Relaxed structures from a DFT study of SiMe3Cl adsorbed on α-cristobalite SiO2(101) with 4.9 Si-H per nm²

They can include metastable forms and reference structures, such as a clean host or a free molecule. Learned potentials proposed many of the starting structures, and made any amorphous part.

A slab (C3ClH25O56Si33), relaxed in r2SCAN+rVV10 with the first 40 atoms held:
118
Lattice="12.8567 0 0 -2.0524 12.6918 0 0 0 29" pbc="T T F"
H 7.08 2.814 5
H 3.353 5.987 5
H -0.375 9.16 5
H 8.755 12.333 5
H 1.73 0.184 5.474
H 10.859 3.357 5.474
H 7.132 6.53 5.474
H 3.405 9.703 5.474
O 5.86 1.102 6.332
O 2.133 4.275 6.332
O 11.262 7.448 6.332
O 7.535 10.621 6.332
Si 6.589 2.542 6.355
Si 2.862 5.715 6.355
Si -0.866 8.888 6.355
Si 8.264 12.061 6.355
Si 2.254 0.294 6.843
O 9.267 0.518 6.773
Si 11.383 3.467 6.843
O 5.539 3.691 6.773
Si 7.656 6.64 6.843
O 1.812 6.864 6.773
Si 3.929 9.813 6.843
O 10.941 10.037 6.773
O 0 2.816 6.898
O 9.129 5.989 6.898
O 5.402 9.162 6.898
O 1.675 12.335 6.898
Si 5.232 0.017 7.345
O 2.383 1.84 7.29
Si 1.505 3.19 7.345
O 11.512 5.013 7.29
Si 10.634 6.363 7.345
O 7.785 8.186 7.29
Si 6.907 9.536 7.345
O 4.058 11.358 7.29
O 7.806 2.577 7.414
O 4.078 5.75 7.414
O 0.351 8.923 7.414
O 9.48 12.096 7.414
Si 9.104 1.719 7.844
Si 5.377 4.894 7.843
Si 1.649 8.065 7.845
Si 10.778 11.238 7.845
O 10.408 2.673 7.866
O 6.681 5.846 7.865
O 2.953 9.018 7.865
O -0.774 12.192 7.865
O 5.263 0.642 8.836
O 1.535 3.814 8.836
O 10.669 6.988 8.836
O 6.941 10.162 8.836
O 8.899 1.123 9.328
O 5.175 4.302 9.328
O 1.439 7.471 9.329
O 10.575 10.642 9.329
Si 4.698 0.352 10.319
O 0.233 2.097 10.323
Si 0.98 3.531 10.323
O 9.377 5.264 10.32
Si 10.116 6.703 10.323
O 5.645 8.425 10.298
Si 6.378 9.865 10.317
O 1.906 11.607 10.308
O 3.646 1.5 10.74
O -0.065 4.687 10.744
O 9.065 7.854 10.743
O 5.33 11.018 10.741
Si 9.508 1.264 10.818
Si 5.784 4.439 10.817
Si 2.055 7.614 10.817
Si -1.674 10.788 10.819
O 10.977 0.599 10.893
O 7.258 3.785 10.893
O 3.523 6.95 10.873
O -0.207 10.119 10.897
Si 12.485 0.992 11.341
O 9.655 2.814 11.258
Si 8.767 4.164 11.339
O 5.916 5.986 11.274
Si 5.024 7.34 11.335
O 2.201 9.165 11.252
Si 1.303 10.509 11.336
O -1.527 12.339 11.253
O 5.904 0.378 11.398
O 2.19 3.563 11.394
O 11.318 6.735 11.403
O 7.579 9.896 11.4
O 8.518 0.491 11.831
Si 3.493 2.702 11.825
O 4.817 3.63 11.819
Si -0.226 5.883 11.831
O 1.073 6.846 11.837
Si 8.896 9.052 11.826
O 10.193 10.019 11.835
Si 5.165 12.219 11.821
H 12.516 1.509 12.718
H 8.802 4.684 12.716
H 5.061 7.899 12.692
H 1.341 11.036 12.709
H 3.308 2.162 13.175
H -0.41 5.349 13.184
H 8.716 8.517 13.18
H 4.986 11.688 13.177
H 6.804 6.103 13.811
H 5.958 3.133 14.096
Cl 3.523 5.507 14.296
C 6.579 6.241 14.869
H 6.301 7.285 15.023
C 5.705 3.314 15.141
H 4.895 2.636 15.415
Si 5.231 5.088 15.426
H 7.494 6.047 15.436
H 6.576 3.063 15.753
C 4.776 5.389 17.204
H 4.461 6.422 17.36
H 3.958 4.737 17.516
H 5.632 5.193 17.855

A slab (C3ClH25O56Si33), relaxed in r2SCAN+rVV10 with the first 40 atoms held:
118
Lattice="12.8567 0 0 -2.0524 12.6918 0 0 0 29" pbc="T T F"
H 7.08 2.814 5
H 3.353 5.987 5
H -0.375 9.16 5
H 8.755 12.333 5
H 1.73 0.184 5.474
H 10.859 3.357 5.474
H 7.132 6.53 5.474
H 3.405 9.703 5.474
O 5.86 1.102 6.332
O 2.133 4.275 6.332
O 11.262 7.448 6.332
O 7.535 10.621 6.332
Si 6.589 2.542 6.355
Si 2.862 5.715 6.355
Si -0.866 8.888 6.355
Si 8.264 12.061 6.355
Si 2.254 0.294 6.843
O 9.267 0.518 6.773
Si 11.383 3.467 6.843
O 5.539 3.691 6.773
Si 7.656 6.64 6.843
O 1.812 6.864 6.773
Si 3.929 9.813 6.843
O 10.941 10.037 6.773
O 0 2.816 6.898
O 9.129 5.989 6.898
O 5.402 9.162 6.898
O 1.675 12.335 6.898
Si 5.232 0.017 7.345
O 2.383 1.84 7.29
Si 1.505 3.19 7.345
O 11.512 5.013 7.29
Si 10.634 6.363 7.345
O 7.785 8.186 7.29
Si 6.907 9.536 7.345
O 4.058 11.358 7.29
O 7.806 2.577 7.414
O 4.078 5.75 7.414
O 0.351 8.923 7.414
O 9.48 12.096 7.414
Si 9.104 1.719 7.844
Si 5.377 4.893 7.844
Si 1.649 8.065 7.845
Si 10.778 11.238 7.845
O 10.408 2.673 7.866
O 6.681 5.846 7.865
O 2.953 9.019 7.865
O -0.774 12.192 7.865
O 5.261 0.642 8.837
O 1.535 3.814 8.836
O 10.671 6.991 8.835
O 6.941 10.16 8.837
O 8.899 1.122 9.328
O 5.178 4.298 9.329
O 1.442 7.473 9.329
O 10.574 10.643 9.329
Si 4.697 0.357 10.321
O 0.229 2.098 10.321
Si 0.977 3.531 10.323
O 9.365 5.267 10.303
Si 10.109 6.702 10.318
O 5.635 8.435 10.31
Si 6.376 9.871 10.319
O 1.903 11.612 10.312
O 3.647 1.506 10.745
O -0.067 4.688 10.741
O 9.06 7.857 10.736
O 5.332 11.029 10.738
Si 9.508 1.269 10.817
Si 5.784 4.44 10.82
Si 2.051 7.619 10.819
Si -1.675 10.789 10.819
O 10.975 0.6 10.895
O 7.257 3.784 10.901
O 3.519 6.954 10.883
O -0.208 10.121 10.898
O 9.659 2.82 11.249
Si 12.483 0.993 11.341
Si 8.769 4.169 11.334
O 5.919 5.991 11.261
Si 5.023 7.339 11.338
O 2.2 9.17 11.253
Si 1.301 10.513 11.339
O -1.529 12.34 11.255
O 5.902 0.383 11.399
O 2.183 3.56 11.397
O 11.304 6.728 11.405
O 7.577 9.899 11.402
O 8.517 0.501 11.833
Si 3.492 2.708 11.829
O 4.811 3.643 11.825
Si -0.233 5.883 11.829
O 1.058 6.854 11.831
Si 8.894 9.053 11.822
O 10.192 10.018 11.835
Si 5.166 12.227 11.821
H 12.516 1.512 12.717
H 8.822 4.696 12.706
H 5.074 7.879 12.705
H 1.338 11.039 12.712
H 3.314 2.17 13.182
H -0.411 5.348 13.182
H 8.715 8.513 13.175
H 4.988 11.692 13.175
H 6.571 5.694 13.889
H 6.174 3.995 14.156
Cl 3.207 5.596 14.153
C 6.301 4.96 14.65
H 7.136 4.879 15.352
Si 4.754 5.464 15.548
H 5.186 7.894 15.552
H 4.097 3.216 16.324
C 4.936 7.15 16.311
C 4.248 4.186 16.8
H 4.013 7.465 16.8
H 5.734 7.149 17.058
H 3.319 4.467 17.297
H 5.022 4.071 17.564

A slab (C3ClH25O56Si33), relaxed in r2SCAN+rVV10 with the first 40 atoms held:
118
Lattice="12.8567 0 0 -2.0524 12.6918 0 0 0 29" pbc="T T F"
H 7.08 2.814 5
H 3.353 5.987 5
H -0.375 9.16 5
H 8.755 12.333 5
H 1.73 0.184 5.474
H 10.859 3.357 5.474
H 7.132 6.53 5.474
H 3.405 9.703 5.474
O 5.86 1.102 6.332
O 2.133 4.275 6.332
O 11.262 7.448 6.332
O 7.535 10.621 6.332
Si 6.589 2.542 6.355
Si 2.862 5.715 6.355
Si -0.866 8.888 6.355
Si 8.264 12.061 6.355
Si 2.254 0.294 6.843
O 9.267 0.518 6.773
Si 11.383 3.467 6.843
O 5.539 3.691 6.773
Si 7.656 6.64 6.843
O 1.812 6.864 6.773
Si 3.929 9.813 6.843
O 10.941 10.037 6.773
O 0 2.816 6.898
O 9.129 5.989 6.898
O 5.402 9.162 6.898
O 1.675 12.335 6.898
Si 5.232 0.017 7.345
O 2.383 1.84 7.29
Si 1.505 3.19 7.345
O 11.512 5.013 7.29
Si 10.634 6.363 7.345
O 7.785 8.186 7.29
Si 6.907 9.536 7.345
O 4.058 11.358 7.29
O 7.806 2.577 7.414
O 4.078 5.75 7.414
O 0.351 8.923 7.414
O 9.48 12.096 7.414
Si 9.104 1.719 7.844
Si 5.377 4.893 7.844
Si 1.649 8.065 7.845
Si 10.778 11.238 7.844
O 10.408 2.673 7.866
O 6.681 5.846 7.865
O 2.953 9.019 7.865
O -0.774 12.192 7.865
O 5.262 0.643 8.836
O 1.535 3.814 8.836
O 10.671 6.991 8.835
O 6.94 10.159 8.837
O 8.899 1.122 9.328
O 5.178 4.298 9.329
O 1.442 7.473 9.329
O 10.574 10.643 9.329
Si 4.697 0.354 10.319
O 0.228 2.098 10.319
Si 0.976 3.531 10.322
O 9.366 5.267 10.304
Si 10.109 6.703 10.319
O 5.638 8.432 10.312
Si 6.376 9.869 10.32
O 1.905 11.609 10.308
O 3.644 1.501 10.743
O -0.068 4.688 10.742
O 9.061 7.857 10.737
O 5.332 11.027 10.739
Si 9.508 1.268 10.817
Si 5.784 4.439 10.82
Si 2.052 7.619 10.82
Si -1.675 10.789 10.819
O 10.974 0.599 10.896
O 7.257 3.783 10.902
O 3.52 6.954 10.885
O -0.208 10.121 10.897
O 9.659 2.819 11.25
Si 12.482 0.993 11.34
Si 8.769 4.169 11.335
O 5.916 5.987 11.267
Si 5.024 7.338 11.342
O 2.2 9.17 11.255
Si 1.301 10.513 11.337
O -1.529 12.34 11.254
O 5.902 0.381 11.399
O 2.184 3.559 11.394
O 11.306 6.729 11.404
O 7.579 9.901 11.402
O 8.516 0.5 11.832
Si 3.49 2.705 11.826
O 4.812 3.634 11.823
Si -0.233 5.883 11.83
O 1.06 6.853 11.832
Si 8.895 9.053 11.822
O 10.193 10.019 11.835
Si 5.166 12.226 11.821
H 12.517 1.513 12.716
H 8.819 4.695 12.707
H 5.074 7.88 12.708
H 1.338 11.043 12.709
H 3.309 2.167 13.179
H -0.412 5.348 13.183
H 8.715 8.515 13.175
H 4.987 11.693 13.176
H 6.224 4.029 14.011
H 6.563 5.762 14.043
Cl 3.202 5.574 14.154
C 6.292 4.903 14.661
H 7.102 4.734 15.376
Si 4.693 5.187 15.563
H 4.074 2.815 15.828
H 5.053 7.572 16.081
C 4.171 3.669 16.5
C 4.792 6.684 16.66
H 3.211 3.821 16.996
H 3.84 6.874 17.157
H 4.912 3.416 17.264
H 5.556 6.547 17.43

A slab (C3ClH25O56Si33), relaxed in r2SCAN+rVV10 with the first 40 atoms held:
118
Lattice="12.8567 0 0 -2.0524 12.6918 0 0 0 29" pbc="T T F"
H 7.08 2.814 5
H 3.353 5.987 5
H -0.375 9.16 5
H 8.755 12.333 5
H 1.73 0.184 5.474
H 10.859 3.357 5.474
H 7.132 6.53 5.474
H 3.405 9.703 5.474
O 5.86 1.102 6.332
O 2.133 4.275 6.332
O 11.262 7.448 6.332
O 7.535 10.621 6.332
Si 6.589 2.542 6.355
Si 2.862 5.715 6.355
Si -0.866 8.888 6.355
Si 8.264 12.061 6.355
Si 2.254 0.294 6.843
O 9.267 0.518 6.773
Si 11.383 3.467 6.843
O 5.539 3.691 6.773
Si 7.656 6.64 6.843
O 1.812 6.864 6.773
Si 3.929 9.813 6.843
O 10.941 10.037 6.773
O 0 2.816 6.898
O 9.129 5.989 6.898
O 5.402 9.162 6.898
O 1.675 12.335 6.898
Si 5.232 0.017 7.345
O 2.383 1.84 7.29
Si 1.505 3.19 7.345
O 11.512 5.013 7.29
Si 10.634 6.363 7.345
O 7.785 8.186 7.29
Si 6.907 9.536 7.345
O 4.058 11.358 7.29
O 7.806 2.577 7.414
O 4.078 5.75 7.414
O 0.351 8.923 7.414
O 9.48 12.096 7.414
Si 9.104 1.718 7.844
Si 5.378 4.893 7.843
Si 1.649 8.065 7.845
Si 10.778 11.238 7.844
O 10.408 2.672 7.865
O 6.68 5.848 7.864
O 2.953 9.019 7.865
O -0.774 12.192 7.865
O 5.267 0.64 8.836
O 1.537 3.814 8.837
O 10.666 6.992 8.834
O 6.935 10.162 8.836
O 8.897 1.121 9.327
O 5.186 4.293 9.327
O 1.444 7.473 9.33
O 10.573 10.646 9.329
Si 4.696 0.375 10.319
O 0.203 2.117 10.318
Si 0.96 3.545 10.319
O 9.328 5.298 10.307
Si 10.089 6.723 10.316
O 5.597 8.48 10.329
Si 6.366 9.901 10.322
O 1.889 11.638 10.328
O 3.655 1.545 10.715
O -0.074 4.715 10.724
O 9.057 7.895 10.722
O 5.338 11.08 10.726
Si 9.501 1.289 10.817
Si 5.779 4.47 10.819
Si 2.042 7.63 10.823
Si -1.684 10.804 10.822
O 10.963 0.61 10.909
O 7.24 3.796 10.944
O 3.506 6.959 10.915
O -0.217 10.136 10.908
O 9.659 2.845 11.22
O 5.918 6.025 11.228
O 2.192 9.185 11.245
O -1.533 12.359 11.242
Si 12.472 1.007 11.341
Si 8.763 4.189 11.347
Si 5.016 7.364 11.35
Si 1.293 10.527 11.346
O 5.89 0.412 11.409
O 2.156 3.567 11.409
O 11.287 6.742 11.402
O 7.566 9.924 11.405
O 8.502 0.547 11.844
Si 3.483 2.729 11.811
O 4.769 3.711 11.826
Si -0.25 5.9 11.821
O 1.044 6.872 11.838
Si 8.883 9.075 11.825
O 10.179 10.047 11.839
Si 5.161 12.261 11.826
H 12.518 1.524 12.718
H 8.85 4.698 12.72
H 5.056 7.872 12.728
H 1.336 11.041 12.724
H 3.324 2.177 13.161
H -0.425 5.351 13.169
H 8.708 8.528 13.172
H 4.984 11.713 13.174
H 6.515 2.994 13.564
H 4.087 5.014 13.992
C 6.658 2.976 14.645
Cl 7.107 6.139 14.717
H 7.722 2.843 14.85
H 6.129 2.102 15.036
C 4.23 4.861 15.063
H 3.597 4.026 15.374
Si 6.015 4.522 15.457
H 3.886 5.758 15.582
C 6.301 4.471 17.293
H 7.358 4.324 17.523
H 5.74 3.649 17.745
H 5.979 5.4 17.767
